First-principles data

With PBEsol on HSE06 geometries, we obtain for Si on Al's site next to a vacancy of N in wurtzite AlN (P63mc) (charge -1, spin 1/2, about Cs symmetry, nucleus: Al with 4 N at 1.89 to 1.91 Å, 3.33 Å from the atom with the most spin, mean of 2 alike) an e²qQ/h of ²⁷Al of -2.25 MHz and a Voronoi atomic spin population ρ of 0.007 electrons.
Calculations on a Cr_Al center in sapphire (Al2O3) (charge -1, spin 2, about C1 symmetry, nucleus: Al with 6 O at 1.85 to 1.99 Å, 3.47 Å from the atom with the most spin) with DD-PBE0 on HSE06 geometries yield an e²qQ/h of ²⁷Al of -5.93 MHz and a Voronoi atomic spin population ρ of 0.003 electrons.